First-principles data

Compound & System & Functional & Remark & ¹⁷O isotropic hyperfine coupling constant [MHz] & Anisotropic ¹⁷O hyperfine coupling constant b (A∥ = a + 2b) [MHz] & e²qQ/h for ¹⁷O [MHz] & Voronoi atomic spin population ρ [electrons] \\
\hline
monoclinic hafnium dioxide & Zr–O defect pair ($\mathrm{Zr_{Hf}}$–$\mathrm{O_{i}}$), charge -1, spin 1/2, about C1 symmetry, nucleus: O with 2 O at 2.03 to 2.31 Å, 2 Hf at 2.10 to 2.18 Å and 1 Zr at 2.35 Å, part of the defect and with the most spin & DD-PBE0 on HSE06 geometries & this charge is never the stable one & -53.2 & -95.7 & -8.61 & 0.588 \\